First-principles data

vdW-DF3-opt1 gives a neutral missing Mg atom in Mg2Sc3Ni3 [P63/mcm, No. 193] (supercell size: 32 atoms) a near-Fermi-level density of states (DOS, window half-width ≈ 0.4 eV) of 0.797 states/eV per atom.

vdW-DF gives Ni4CuIn [F-43m, No. 216] (remark: not the ground state; doubtful) a near-Fermi-level density of states (DOS, window half-width ≈ 0.4 eV) of 0.980 states/eV per atom.

HSE06 hybrid DFT predicts that Cl at the F position in NaInTiF6 [P312, No. 149] (on 1 of 18 sublattice sites) has a calculated width of the largest electronic gap close to EF of 3.538 eV and a calculated E_gap (HOMO-LUMO) of 3.538 eV.

PET-OMat-S (machine-learned potential) predicts that MgY2Ni [P4/mmm] has a G_Hill of 24.73 GPa, an aggregate Young's modulus Y (VRH) of 63.67 GPa, an elastic stiffness constant C11 of 107.1 GPa, an elastic stiffness constant C12 of 38.49 GPa, an elastic stiffness constant C13 of 42.12 GPa and an elastic stiffness constant C33 of 43.97 GPa.

evGW0@r²SCAN gives Sb at the P position (site 3 of 5) in GaAl5P5As [Pm, No. 6] (on 1 of 10 sublattice sites) a calculated width of the largest electronic gap close to EF of 1.855 eV and a calculated E_gap (HOMO-LUMO) of 1.855 eV.

HSEsol gives an ultrathin sheet of MgSn3O4 [C2/m, No. 12] (thickness 1 layer) an EA of 2.50 eV.

vdW-DF3-opt2 gives Zr2ZnSi [Amm2, No. 38] (remark: doubtful: it includes the strain energy of another functional's geometry) an enthalpy of formation of -0.64 eV per atom.

HSE06 hybrid DFT predicts that Zn2GeSi2O8 [C2/m, No. 12] has a calculated width of the largest electronic gap close to EF of 4.776 eV and a calculated E_gap (HOMO-LUMO) of 4.776 eV.